Si–O bond cleavage in Si(OH)$_3$-OGa(OH)$_2$(H$_2$O) (gallium silicate cluster model) by HF in aqueous solution, 3 further explicit waters, etchant at 1 mol/L, associative path; LC-ωPBE-D3(BJ)/SMD//B3LYP-D4 (remark: this method missed its lab check; includes the metal's uptake of water; the metal may hold too few waters; forms with a further bridge, which can be much lower, were left out); Gibbs energy of the reactant complex relative to the separated reactants (25 °C): -9.4 kJ/mol; Gibbs energy of the first transition state relative to the separated reactants (Si-F forms, 25 °C): 34.7 kJ/mol; Gibbs energy of the first intermediate relative to the separated reactants (adduct, 25 °C): 30.8 kJ/mol; Gibbs energy of the second transition state relative to the separated reactants (2 H transfers, 25 °C): 41.4 kJ/mol; Gibbs energy of the second intermediate relative to the separated reactants (adduct, 25 °C): 3.6 kJ/mol; Gibbs energy of the third transition state relative to the separated reactants (Si-O breaks, 25 °C): 24.2 kJ/mol